Calculated properties

formula & space group & system & functional & result \\
\hline
SnGe2O6 & C2/c, No. 15 & Br_i & the study of a defect (r²SCAN, against HSE06's band edges) & defect formation energy (DFE) with EF at the center of the band gap, under defect-favoring growth conditions 3.36 eV; interstitial E_f at EF = Eg/2 (elemental chemical potential) 2.28 eV \\
M'-LuTaO4 & P2/c & Ru on Ta's site & the study of a defect (r²SCAN, against HSE06's band edges) & defect formation energy (DFE) with EF at the center of the band gap, under defect-favoring growth conditions 0.61 eV \\
β-Al2TiO5 & - & Ru_Ti & the study of a defect (r²SCAN, against HSE06's band edges) & defect formation energy (DFE) with EF at the center of the band gap, under defect-favoring growth conditions 1.27 eV; E_form (lowest-energy defect site, midgap EF, growth conditions favouring the defect) 1.27 eV \\
ordered In0.75Ga0.25Sb & P-43m, No. 215 & Ga_i & the study of a defect (r²SCAN+rVV10, against HSE06's band edges) & defect formation energy (DFE) with EF at the center of the band gap, under defect-favoring growth conditions 1.21 eV; interstitial E_f at EF = Eg/2 (elemental chemical potential) 1.20 eV \\
4H-SiC & P63mc, No. 186 & Tc_Si & the study of a defect (r²SCAN, against HSE06's band edges) & defect formation energy (DFE) with EF at the center of the band gap, under defect-favoring growth conditions 3.89 eV; E_form (lowest-energy defect site, midgap EF, growth conditions favouring the defect) 3.87 eV \\
beta-CdP2 & P43212, No. 96 & Mg_i & the study of a defect (r²SCAN, against HSE06's band edges) & defect formation energy (DFE) with EF at the center of the band gap, under defect-favoring growth conditions 2.21 eV; interstitial E_f at EF = Eg/2 (elemental chemical potential) 1.01 eV \\
scandium sulfide Sc2S3 & Fddd, No. 70 & Pd_Sc & the study of a defect (r²SCAN, against HSE06's band edges) & defect formation energy (DFE) with EF at the center of the band gap, under defect-favoring growth conditions 1.11 eV; E_form (lowest-energy defect site, midgap EF, growth conditions favouring the defect) 1.11 eV \\
lanthanum aluminum oxide LaAl3O6 & C2/c, No. 15 & H_i & the study of a defect (r²SCAN, against HSE06's band edges) & defect formation energy (DFE) with EF at the center of the band gap, under defect-favoring growth conditions 0.32 eV \\
monoclinic SrAl2O4 & - & O_i & the study of a defect (r²SCAN, against HSE06's band edges) & defect formation energy (DFE) with EF at the center of the band gap, under defect-favoring growth conditions 2.16 eV; interstitial E_f at EF = Eg/2 (elemental chemical potential) 1.06 eV \\
Al2CTe & I-42d, No. 122 & Ag_i & the study of a defect (r²SCAN, against HSE06's band edges) & defect formation energy (DFE) with EF at the center of the band gap, under defect-favoring growth conditions 2.51 eV; interstitial E_f at EF = Eg/2 (elemental chemical potential) 2.51 eV \\
scheelite-type ScVO4 & - & Sr_Sc & the study of a defect (r²SCAN, against HSE06's band edges) & defect formation energy (DFE) with EF at the center of the band gap, under defect-favoring growth conditions 1.58 eV \\
MgAl2GeN4 & I-42m, No. 121 & Cu_i & the study of a defect (r²SCAN, against HSE06's band edges) & defect formation energy (DFE) with EF at the center of the band gap, under defect-favoring growth conditions 3.98 eV; copper interstitial defect formation energy relative to the pure element, with the Fermi level at midgap 3.98 eV \\
wurtzite InSb & P63mc, No. 186 & H_i & the study of a defect (r²SCAN+rVV10, against HSE06's band edges) & defect formation energy (DFE) with EF at the center of the band gap, under defect-favoring growth conditions 1.79 eV \\
ordered Hg0.4Cd0.6Se0.2S0.8 & I-4m2, No. 119 & Sb_S & the study of a defect (r²SCAN+rVV10, against HSE06's band edges) & defect formation energy (DFE) with EF at the center of the band gap, under defect-favoring growth conditions 1.67 eV; E_form (lowest-energy defect site, midgap EF, growth conditions favouring the defect) 1.67 eV \\
Hf7SiO16 & P1, No. 1 & Fe_Si & the study of a defect (r²SCAN, against HSE06's band edges) & defect formation energy (DFE) with EF at the center of the band gap, under defect-favoring growth conditions -1.82 eV \\
bismuth niobium oxide Bi3NbO7 & C2221, No. 20 & O_i & the study of a defect (r²SCAN, against HSE06's band edges) & defect formation energy (DFE) with EF at the center of the band gap, under defect-favoring growth conditions -0.05 eV; interstitial E_f at EF = Eg/2 (elemental chemical potential) -1.15 eV \\
brownmillerite Ca2Al2O5 & - & N_O & the study of a defect (r²SCAN+rVV10, against HSE06's band edges) & defect formation energy (DFE) with EF at the center of the band gap, under defect-favoring growth conditions 1.54 eV \\
BaAlBO4 & Cm, No. 8 & Fe_Al & the study of a defect (r²SCAN, against HSE06's band edges) & defect formation energy (DFE) with EF at the center of the band gap, under defect-favoring growth conditions 0.56 eV \\
ordered Mg0.5Zn0.5SiAs2 & I-4, No. 82 & Ag_Zn & the study of a defect (r²SCAN, against HSE06's band edges, with one trapped carrier's self-interaction removed) & defect formation energy (DFE) with EF at the center of the band gap, under defect-favoring growth conditions 0.32 eV \\
yttrium scandium oxide Y3ScO6 & R-3, No. 148 & Y_Sc & the study of a defect (r²SCAN, against HSE06's band edges, with one trapped carrier's self-interaction removed) & defect formation energy (DFE) with EF at the center of the band gap, under defect-favoring growth conditions 0.05 eV; E_form (lowest-energy defect site, midgap EF, growth conditions favouring the defect) 0.05 eV \\
ordered Sb2Se1.5S1.5 & Pmc21, No. 26 & Cl_i & the study of a defect (r²SCAN+rVV10, against HSE06's band edges) & defect formation energy (DFE) with EF at the center of the band gap, under defect-favoring growth conditions 0.99 eV; interstitial E_f at EF = Eg/2 (elemental chemical potential) -0.29 eV \\
Hg2Ge2AsP3 & C2 & interstitial Zn & the study of a defect (r²SCAN, against HSE06's band edges) & defect formation energy (DFE) with EF at the center of the band gap, under defect-favoring growth conditions 2.16 eV; interstitial E_f at EF = Eg/2 (elemental chemical potential) 1.07 eV \\
lead tin telluride PbSnTe2 & P4/mmm, No. 123 & Ag_i & the study of a defect (r²SCAN+rVV10, against HSE06's band edges) & defect formation energy (DFE) with EF at the center of the band gap, under defect-favoring growth conditions 1.03 eV; interstitial E_f at EF = Eg/2 (elemental chemical potential) 1.03 eV \\
Ruddlesden–Popper Sr3Ti2O7 & I4/mmm, No. 139 & Ti-site vanadium & the study of a defect (r²SCAN, against HSE06's band edges) & defect formation energy (DFE) with EF at the center of the band gap, under defect-favoring growth conditions -0.55 eV \\
Zn3TeSe2 & Cc, No. 9 & P_i & the study of a defect (r²SCAN+rVV10, against HSE06's band edges, with one trapped carrier's self-interaction removed) & defect formation energy (DFE) with EF at the center of the band gap, under defect-favoring growth conditions 2.94 eV; interstitial E_f at EF = Eg/2 (elemental chemical potential) 2.94 eV \\
titanium gallium oxide Ti6Ga2O & Fm-3m, No. 225 & Sc_Ti & the study of a defect (r²SCAN, against HSE06's band edges) & defect formation energy (DFE) with EF at the center of the band gap, under defect-favoring growth conditions 1.16 eV \\
rock-salt CaO & - & H_i & the study of a defect (r²SCAN, against HSE06's band edges) & defect formation energy (DFE) with EF at the center of the band gap, under defect-favoring growth conditions 1.67 eV \\
orthorhombic ZnTa2O6 & - & Zr_i & the study of a defect (r²SCAN, against HSE06's band edges, with one trapped carrier's self-interaction removed) & defect formation energy (DFE) with EF at the center of the band gap, under defect-favoring growth conditions -2.55 eV; interstitial E_f at EF = Eg/2 (elemental chemical potential) -6.76 eV \\
Ca4Ta2O9 & P-3c1 & interstitial Li & the study of a defect (r²SCAN, against HSE06's band edges) & defect formation energy (DFE) with EF at the center of the band gap, under defect-favoring growth conditions -0.15 eV; interstitial E_f at EF = Eg/2 (elemental chemical potential) -0.94 eV \\
NdIO5 & C2/c, No. 15 & F_O & the study of a defect (r²SCAN, against HSE06's band edges) & defect formation energy (DFE) with EF at the center of the band gap, under defect-favoring growth conditions 0.66 eV \\
Sn3GeO5 & P21, No. 4 & Cu_i & the study of a defect (r²SCAN, against HSE06's band edges) & defect formation energy (DFE) with EF at the center of the band gap, under defect-favoring growth conditions 1.26 eV; interstitial E_f at EF = Eg/2 (elemental chemical potential) 1.26 eV \\
Tl4ThTe4 & C2/m & I on Te's site & the study of a defect (r²SCAN, against HSE06's band edges) & defect formation energy (DFE) with EF at the center of the band gap, under defect-favoring growth conditions 0.44 eV \\